DFT results

Compound & Symmetry & Theory & net magnetization [μ_B/atom] \\
\hline
CaSc4O6 & Cmcm & r2SCAN & 0.00 \\
HgZn$_2$Te$_2$Se & Cmc2$_1$ & r2SCAN+rVV10 & 0.00 \\